Simulation summary

Crystal	Space group	Method	Result
BiMnIn₂S₆	P2₁/m	r²SCAN+rVV10	hole effective mass at 12° from the c axis 3.4 mₑ; hole effective mass along [010] 3.5 mₑ; hole effective mass at 12° from the normal to the bc plane 13 mₑ
Bi₄SnTe₇	P3̄m1	r²SCAN+rVV10	Bi 6s electron count per atom (filled states) 2.0; centre of gravity of the occupied Bi 6s states with respect to the top of the valence band -10.95 eV; Bi 6p electron count per atom (filled states) 2.6; Sn 5s electron count per atom (filled states) 1.9; centre of gravity of the occupied Sn 5s states with respect to the top of the valence band -5.95 eV; Sn 5p electron count per atom (filled states) 1.9
Ti₂TaMo₃	Cmmm	r2SCAN	ΔHf -0.06 eV per atom
LaAgPoS	R3̄m	r²SCAN+rVV10	ΔHf -1.35 eV per atom
Cr₂XeF₁₀	P1̄	r²SCAN+U+rVV10	average partial charge on chromium by Bader partitioning 2.32 e; average partial charge on xenon by Bader partitioning 1.30 e; average partial charge on fluorine by Bader partitioning -0.59 e
PtAl₃	P2₁/m	r2SCAN	plasma frequency 5.30 eV; square root of the mean-square Fermi velocity 8.68 ×10⁵ m/s; bulk resistivity × electron mean free path 16.0 ×10⁻¹⁶ Ω m²; ħω_p,min 4.53 eV; ωp,max 5.81 eV; resistivity scaling figure of merit ρλ for the best axis 13.3 ×10⁻¹⁶ Ω m²
MgHfPdAg	F4̄3m	r2SCAN	ΔHf -0.37 eV per atom
Pd3Cu3Zn2	Pmmm	r2SCAN	mean Bader atomic volume of palladium 16.1 Å^3; mean Bader atomic volume of copper 11.8 Å^3; mean Bader atomic volume of zinc 11.1 Å^3
Mg2IrIn	P63/mmc	r2SCAN	average partial charge on magnesium by Bader partitioning 1.53 e; average partial charge on iridium by Bader partitioning -3.07 e; average partial charge on indium by Bader partitioning 0.01 e
RbBiZn₂Br₈	R3̄	r²SCAN shifted to the HSE06 gap + spin-orbit coupling	computed offset of the absorption onset above the band gap 0.03 eV; direct absorption edge (α = 10 μm⁻¹) 3.25 eV; linear absorption coefficient (direct transitions, 589 nm) 0.00 per μm; theoretical maximum power conversion efficiency of a 0.5 μm thick solar cell from direct absorption 8.2 %
C8H7CuIN3	P-1	r²SCAN+rVV10 shifted to the HSE06 gap	computed offset of the absorption onset above the band gap 0.05 eV; direct absorption edge (α = 10 μm⁻¹) 2.93 eV; linear absorption coefficient (direct transitions, 589 nm) 0.00 per μm; theoretical maximum power conversion efficiency of a 0.5 μm thick solar cell from direct absorption 9.1 %
Co₃RhTe₈	C2/m	HSE06	computed electronic band gap Eg with SOC included 0.00 eV